Calculated properties

glassy InGaZnO$_{4}$, In atom (bonded to 5 O at 2.04 to 2.33 Å), defect-free, quenched sample 3 by r2SCAN with semicore states (remark: such values missed their lab check, which had only other elements; a learned potential made the glass; the sign means little, as η is near 1) → quadrupole coupling C_Q of ¹¹⁵In 235 MHz